Calculations on Y–O bond cleavage by HF in the yttrium silicate cluster model Y(OH)2(H2O)-OSi(OH)3 in aqueous solution (3 further explicit waters, etchant at 1 mol/L, a path on which the metal first binds the new group) with r²SCAN-D4/SMD//B3LYP-D4 (remark: this method missed its lab check; the metal has fewer neighbors than in many solids, so may react far more easily than its film; the metal may hold too few waters; ωB97M-V's barriers on metals are below measured ones; forms with a further bridge, which can be much lower, were left out) yield a Gibbs energy barrier at 25 °C (largest rise from the reactants or any minimum reached first) of 29.2 kJ/mol and a log10 of the Eyring rate per bond in s⁻¹ (25 °C, 1 mol/L of etchant) of 7.7.
Calculations on the aqueous cleavage of the Si-O bond of Si(OH)3-OH by F⁻ (1 further explicit water, etchant at 1 mol/L, associative path) with r²SCAN-D4/SMD//B3LYP-D4 (remark: this method missed its lab check; with so few waters the barrier may be far off) yield a Gibbs energy barrier at 25 °C (largest rise from the reactants or any minimum reached first) of 56.0 kJ/mol and a log10 of the Eyring rate per bond in s⁻¹ (25 °C, 1 mol/L of etchant) of 3.0.
With PBE0-D3(BJ)/SMD//B3LYP-D4, we obtain for the aqueous cleavage of the Si-O bond of Si(CH=CH2)(CH3)2-OSiH3 (a cluster model of a silylated oxide or low-k film) by water (3 further explicit waters, in pure water, an alternative to the lowest path found, associative path) (remark: this method missed its lab check) a Gibbs energy barrier at 25 °C (largest rise from the reactants or any minimum reached first) of 137.5 kJ/mol.
With PBE0-D3(BJ)/SMD//B3LYP-D4, we obtain for the aqueous oxidation of the Ge-Si bond of GeH(SiH3)(OH)-SiH3 (a cluster model of SiGe) by H2O2 with HCl (3 further explicit waters, etchant at 1 mol/L, its parts already together, multistep oxidation) (remark: this method missed its lab check; ωB97M-V's barriers for Ge and SiGe are far above those from measured etch rates) a Gibbs energy barrier at 25 °C (largest rise from the reactants or any minimum reached first) of 88.6 kJ/mol and a log10 of the Eyring rate per bond in s⁻¹ (25 °C, 1 mol/L of preassociated etchant) of -2.7.
Calculations on aqueous-phase Y–O bond scission by HF + H3O⁺ in the Y2O3 model cluster Y(OH)F(H2O)-OY(OH)2(H2O) (3 further explicit waters, etchant at 1 mol/L, its parts already together, a path on which the metal first binds the new group) with LC-ωPBE-D3(BJ)/SMD//B3LYP-D4 (remark: this method missed its lab check; the metal has fewer neighbors than in many solids, so may react far more easily than its film; the metal may hold too few waters; ωB97M-V's barriers on metals are below measured ones; forms with a further bridge, which can be much lower, were left out) yield a Gibbs energy barrier at 25 °C (largest rise from the reactants or any minimum reached first) of 41.2 kJ/mol and a log10 of the Eyring rate per bond in s⁻¹ (25 °C, 1 mol/L of preassociated etchant) of 5.6.
With ωB97M-V/SMD//B3LYP-D4, we obtain for the wet chemical oxidation of the Si-Si bond of Si(OH)3-SiH2OH (Si cluster model) with aqueous H2O2 (3 further explicit waters, etchant at 1 mol/L, an alternative to the lowest path found, multistep oxidation) (remark: this method missed its lab check) a Gibbs energy barrier at 25 °C (largest rise from the reactants or any minimum reached first) of 97.0 kJ/mol.
With PBE0-D3(BJ)/SMD//B3LYP-D4, we obtain for H3PO4-mediated hydrolytic scission of the Si–O bond in aqueous Si(OH)3-OSn(OH)3 (a molecular model of tin silicate) (3 further explicit waters, etchant at 1 mol/L, associative path) (remark: this method missed its lab check; the metal has fewer neighbors than in many solids, so may react far more easily than its film; the metal may hold too few waters; forms with a further bridge, which can be much lower, were left out) a Gibbs energy barrier at 25 °C (largest rise from the reactants or any minimum reached first) of 78.5 kJ/mol and a log10 of the Eyring rate per bond in s⁻¹ (25 °C, 1 mol/L of etchant) of -1.0.
With PBE0-D3(BJ)/SMD//B3LYP-D4, we obtain for H3PO4-mediated Ge–O bond cleavage in Ge(GeH3)3–OGeH3 in water, a cluster model of germanium's native oxide (3 further explicit waters, etchant at 1 mol/L, associative path) (remark: this method missed its lab check) a Gibbs energy barrier at 25 °C (largest rise from the reactants or any minimum reached first) of 59.1 kJ/mol and a log10 of the Eyring rate per bond in s⁻¹ (25 °C, 1 mol/L of etchant) of 2.4.